compound; case; theory; remark; d_min(F_ads-In_surf) [angstrom]; maximum change in Cl–F bond length upon adsorption [angstrom]
ClF3 adsorbate on a clean InP(110) substrate; molecularly adsorbed at 0.68 per nm²; r2SCAN+rVV10; at best metastable, as a reacted form is lower in r2SCAN+rVV10; 2.23; 0.254